Simulation summary

Cs2OsO5 in Fmm2 by r²SCAN+rVV10 -> Bader partial charge averaged over Cs sites 0.91 e, Bader partial charge averaged over Os sites 2.84 e, Bader partial charge averaged over O sites -0.93 e
WMo3 in Fm-3m by r2SCAN -> Bader partial charge averaged over W sites -0.20 e, Bader partial charge averaged over Mo sites 0.07 e
Y6Ge2As3Se in C2/m by r2SCAN -> Bader partial charge averaged over Y sites 1.78 e, Bader partial charge averaged over Ge sites -1.86 e, Bader partial charge averaged over As sites -1.82 e, Bader partial charge averaged over Se sites -1.47 e
CaLaRu2Sn2 in P4mm by r2SCAN -> Bader partial charge averaged over Ca sites 1.37 e, Bader partial charge averaged over La sites 1.40 e, Bader partial charge averaged over Ru sites -0.88 e, Bader partial charge averaged over Sn sites -0.50 e
Na7O2(PO4) in Ibam by r2SCAN -> Bader partial charge averaged over Na sites 0.85 e, Bader partial charge averaged over P sites 3.83 e, Bader partial charge averaged over O sites -1.63 e
Bi2Cu(SeO3)4 in P21/c by r²SCAN+U -> Bader partial charge averaged over Bi sites 2.12 e, Bader partial charge averaged over Cu sites 1.24 e, Bader partial charge averaged over Se sites 2.07 e, Bader partial charge averaged over O sites -1.15 e
C11H18N2O3S2 in P-1 by r²SCAN+rVV10 -> Bader partial charge averaged over C sites 0.43 e, Bader partial charge averaged over H sites 0.08 e, Bader partial charge averaged over O sites -1.21 e, Bader partial charge averaged over N sites -1.29 e, Bader partial charge averaged over S sites 0.07 e
NiAuAl4 in P4/mmm by r2SCAN -> Bader partial charge averaged over Ni sites -3.76 e, Bader partial charge averaged over Au sites -3.18 e, Bader partial charge averaged over Al sites 1.74 e
K3YBi2Te6 in C2/m by r²SCAN+rVV10 -> Bader partial charge averaged over K sites 0.79 e, Bader partial charge averaged over Y sites 1.88 e, Bader partial charge averaged over Bi sites 0.91 e, Bader partial charge averaged over Te sites -1.01 e
Mn(NH2SO3)2·4H2O in P21/c by r²SCAN+U+rVV10 -> Bader partial charge averaged over N sites -1.35 e, Bader partial charge averaged over H sites 0.58 e, Bader partial charge averaged over Mn sites 1.63 e, Bader partial charge averaged over S sites 3.87 e, Bader partial charge averaged over O sites -1.36 e
RbCuCl3 in C2/c by r²SCAN+U -> Bader partial charge averaged over Rb sites 0.89 e, Bader partial charge averaged over Cu sites 1.01 e, Bader partial charge averaged over Cl sites -0.63 e
Na2UO4 in Pbam by r2SCAN -> Bader partial charge averaged over Na sites 0.89 e, Bader partial charge averaged over U sites 2.94 e, Bader partial charge averaged over O sites -1.18 e
Na6IrO6 in R-3 by r2SCAN -> Bader partial charge averaged over Na sites 0.86 e, Bader partial charge averaged over Ir sites 2.21 e, Bader partial charge averaged over O sites -1.23 e
In6S7 in P21/m by r2SCAN -> Bader partial charge averaged over In sites 1.17 e, Bader partial charge averaged over S sites -1.00 e
La2ZrIr4Ge3 in P-4m2 by r2SCAN -> Bader partial charge averaged over La sites 1.59 e, Bader partial charge averaged over Zr sites 1.56 e, Bader partial charge averaged over Ir sites -1.24 e, Bader partial charge averaged over Ge sites 0.07 e
Na2Be2Si3O9 in Pnma by r2SCAN -> Bader partial charge averaged over Na sites 0.91 e, Bader partial charge averaged over Be sites 1.77 e, Bader partial charge averaged over Si sites 3.33 e, Bader partial charge averaged over O sites -1.70 e
Ni6GaGe in Fm-3m by r2SCAN -> Bader partial charge averaged over Ni sites -0.11 e, Bader partial charge averaged over Ga sites 0.45 e, Bader partial charge averaged over Ge sites 0.23 e
C2H7AgN6O in P21/c by r²SCAN+rVV10 -> Bader partial charge averaged over Ag sites 0.58 e, Bader partial charge averaged over C sites 0.97 e, Bader partial charge averaged over O sites -1.24 e, Bader partial charge averaged over N sites -0.59 e, Bader partial charge averaged over H sites 0.32 e
YCu2Zn4 in I4/mmm by r2SCAN -> Bader partial charge averaged over Y sites 1.61 e, Bader partial charge averaged over Cu sites -0.21 e, Bader partial charge averaged over Zn sites -0.29 e
Ba4Mn3HfO12 in R-3m by r²SCAN+U -> Bader partial charge averaged over Ba sites 1.61 e, Bader partial charge averaged over Mn sites 1.96 e, Bader partial charge averaged over Hf sites 2.66 e, Bader partial charge averaged over O sites -1.25 e
Y6SbS4 in Cmcm by r2SCAN -> Bader partial charge averaged over Y sites 1.55 e, Bader partial charge averaged over Sb sites -2.20 e, Bader partial charge averaged over S sites -1.74 e
Ba3Al10TiO20 in C2/m by r2SCAN -> Bader partial charge averaged over Ba sites 1.64 e, Bader partial charge averaged over Al sites 2.57 e, Bader partial charge averaged over Ti sites 2.36 e, Bader partial charge averaged over O sites -1.65 e
Hf3Ti in Pmm2 by r2SCAN -> Bader partial charge averaged over Hf sites -0.18 e, Bader partial charge averaged over Ti sites 0.54 e
CH3EuO7S in P43 by r²SCAN+rVV10 -> Bader partial charge averaged over Eu sites 2.26 e, Bader partial charge averaged over H sites 0.46 e, Bader partial charge averaged over C sites 1.68 e, Bader partial charge averaged over S sites 4.13 e, Bader partial charge averaged over O sites -1.35 e